DFT results

Task: estimate the HSE06+BSE result for TeSe3O8 [Pm] (+2% uniaxial strain along [010], other dimensions held).
Answer: median of the optical transition energies 6.408 eV

Q: What does LDA give for Ga4Cu2Sc [I4/mmm] (at p = 8 GPa)?
A: The DOS near E_F (about ±0.2 eV) is 0.424 states/eV per atom.

Q: What does LDA give for MnCu2SiS3Se [Cm]?
A: The average volume per atom is 18 Å³ per atom.

Task: estimate the PBEsol+D3(BJ) result for ZnSiPBi [Cc].
Answer: average electron effective mass 0.36 m_0

Q: What does PBEsol give for Ni3Zn [I4/mmm]?
A: The formation energy per atom is -0.1 eV per atom.

Task: estimate the MACE-MPA-0 (machine-learned potential) result for Sn5Ge3O8 [P4mm] (P4mm order with 50% unlike pairs) (remark: doubtful: it includes the strain energy of another functional's geometry).
Answer: formation energy per atom -1.3 eV per atom

Q: What does r2SCAN give for PtCoTi6 [I4/mmm] (biaxially strained by +2% in the (001) plane, cell otherwise fixed)?
A: The average nearest-neighbour interatomic distance is 2.726 Å, the minimum first-shell distance around Co is 2.690 Å and the distance from Co to its farthest first-shell neighbor is 2.690 Å.

Task: estimate the AM05 result for NbSc2SbO8 [Cmmm] (constrained to the Sc2BiSbO8 lattice).
Answer: calculated bandgap energy 1.3 eV

Q: What does rVV10 give for C3S8 [P-1] (at p = 2 GPa) (remark: without LO-TO splitting)?
A: The highest optical phonon frequency at Γ is 1401 cm⁻¹.

Task: estimate the r2SCAN+D3(BJ) result for Ca2RbCsSb2 [P4mm] (remark: doubtful).
Answer: directional harmonic mean hole mass ⟨1/m_h*⟩⁻¹ 2.693 m_0

Q: What does PBEsol give for Au4V [C2/m] ((001) in-plane biaxial strain of -0.8%)?
A: The average volume per atom is 16 Å³ per atom.

Q: What does PBEsol give for Sr4N4ClF [C2]?
A: The DOS near E_F (about ±0.2 eV) is 0.385 states/eV per atom.

Task: estimate the r2SCAN result for GaIn7Se4S4 [P3m1].
Answer: calculated E_g (direct) 1.039 eV

Q: What does HSE06 give for BaScAuTe3 [Cmcm]?
A: The formation energy per atom is -1.3 eV per atom.

Task: estimate the PET-MAD-S 1.6 (machine-learned potential) result for Nb3Ru [Pm-3n].
Answer: formation energy per atom -0.2 eV per atom

Q: What does PET-MAD-S 1.6 (machine-learned potential) give for SrBaO2 [P-6m2] (+1% strain applied along the [11-20] axis)?
A: The E_strain is 0.453 meV per atom and the axial stress under uniaxial loading (tensile positive) is 0.825 GPa.

Q: What does PBEsol give for Pb2FeSbO6 [Fm-3m] (remark: not the ground state; doubtful)?
A: The directional harmonic mean hole mass ⟨1/m_h*⟩⁻¹ is 0.680 m_0.

Task: estimate the HSE06 result for InAlTe2 [R3m] (remark: doubtful: it includes the strain energy of another functional's geometry).
Answer: energy relative to the I4/mcm phase 103.7 meV per atom

Task: estimate the MVS result for HI3 [P21/m].
Answer: onset energy of strong light absorption (abs. coeff. 10/μm) 2.182 eV, R(589 nm) 21.87 %, refractive index at 589 nm 2.701, Im(ñ) at 589 nm 0.360, refractive index at 193 nm 1.860 and Im(ñ) at 193 nm 0.514

Task: estimate the GFN1-xTB (tight binding) result for PtS [P42/mmc] ((001) in-plane biaxial strain of -1.5%) (remark: doubtful: it relaxed to a cell whose proportions differ from the given one's by over 8%; without LO-TO splitting).
Answer: highest optical phonon frequency at Γ 366 cm⁻¹

Q: What does PBEsol give for RuMo2Nb3 [Cmmm] ((001) in-plane biaxial strain of -1.5%)?
A: The DOS near E_F (about ±0.4 eV) is 0.573 states/eV per atom, the E_strain is 11.69 meV per atom and the average of the two in-plane principal stresses (tension taken as positive) is -7.377 GPa.

Task: estimate the LDA result for PdSrBr6 [R-3].
Answer: calculated bandgap energy 0.7 eV

Q: What does SOGGA give for NiMnTa2 [P4/mmm]?
A: The average volume per atom is 14 Å³ per atom.

Task: estimate the r2SCAN result for Ag2HgSnSTe3 [Cm].
Answer: formation energy per atom -0.2 eV per atom

Q: What does rev-vdW-DF2 give for In [R-3m]?
A: The calculated bandgap energy is 0.0 eV.
Measurements on In (phase not stated) find a band gap of 0 eV (a metal, no gap).

Q: What does r2SCAN give for purple plague (Al2Au) (+2% strain applied along the [110] axis)?
A: The calculated bandgap energy is 0.0 eV.
Experimentally, unstrained Al2Au (Fm-3m) has a band gap of 0 eV (a metal, no gap).

Task: estimate the r2SCAN result for CuMgBa [P4/nmm].
Answer: average volume per atom 30 Å³ per atom

Task: estimate the PBEsol result for Hf2TiWCrN5 [Imm2].
Answer: formation energy per atom -1.3 eV per atom

Task: estimate the PBEsol result for Al2In3As3Sb2 [Imm2].
Answer: onset energy of strong light absorption (abs. coeff. 10/μm) 1.602 eV, R(589 nm) 41.94 %, refractive index at 589 nm 4.282, Im(ñ) at 589 nm 1.266, refractive index at 193 nm 0.877 and Im(ñ) at 193 nm 2.274

Q: What does HSE06 give for HgZnCdMgSe4 [Pmm2]?
A: The calculated bandgap energy is 1.6 eV.

Q: What does HSE06 give for Ir3Co [I4/mmm] (constrained to the CoPt3 lattice)?
A: The calculated bandgap energy is 0.0 eV.

Q: What does PBEsol give for AlGaCo2Ir2Hf2 [P-4m2] (biaxially strained by -2.4% in the (001) plane, cell otherwise fixed) (remark: doubtful)?
A: The E_strain is 24.99 meV per atom.